Q: What does HSE06 give for a vacancy on the Ba sublattice in Ba4Nb2TeO12 (space group R3m) (site 3a at 0 0 0.15)?
A: The ε(2+/+) − Ev is 1.01 eV and the Ec − ε(2+/+) is 3.42 eV.

Task: estimate the r²SCAN with HSE06 band edges result for F at the S position in RuSbS (space group P21/c).
Answer: emission bandwidth at 300 K for hole capture by a center of charge -1 0.26 eV